Computed values

formula & symmetry & system & method & remark & result \\
\hline
Ge5SSe2Te2 & Cm & (010) surface, 6.0 Å film & LDA & doubtful: the cell's symmetry or starting geometry may have kept it from a lower structure & IP 4.96 eV \\
MoW₂ & #164 & (10-10)-oriented surface, 11.6 Å film & LDA & - & computed band gap E_g 0.00 eV \\
SnBa₂ & #62 & Cd-for-Sn substitution (CdSn), 1 in 8 & PBEsol & doubtful: the moment doesn't fit the electron count, so bands are partly filled on this k-mesh & total magnetization of the cell 1.76 μ_B; largest local spin magnetic moment μ_spin 0.094 μ_B \\
CoFeB₂ & #31 & (1 0 0)-oriented surface, 7.5 Å film & PBE & - & electronic DOS in a window of about ±0.2 eV centered on the Fermi energy 0.606 states/eV per atom; near-E_F spin polarization -50.09 %; largest local spin magnetic moment μ_spin 1.935 μ_B \\
Al₂NP & #160 & Mg-for-Al substitution (MgAl) (4-fold site), 1 in 14 & HSE06 & doubtful: the step to a band edge, which was taken from another method's bands, may not hold here & computed E_gap (HOMO-LUMO) 0.000 eV \\
LiCaAs & #189 & (10-10)-oriented surface, 12.4 Å film & PBE & - & IP 2.96 eV \\
NaCrO2 & C2/m & Sr substituting for Na, 1 in 8 & SCAN & doubtful: it includes the strain energy of another functional's geometry & energy of substitution 1.17 eV \\
Bi₃SbSe₂Te₄ & #8 & As-for-Te substitution (AsTe) (next to 3 Bi), 25% As & PBEsol & - & unit-cell parameter a 19.35 Å; length of lattice vector b 4.240 Å; c-axis length 7.291 Å; avg. dopant–NN distance (3 neighbors) 2.838 Å; atomic volume change ΔΩ/Ω_0 -5.149 % \\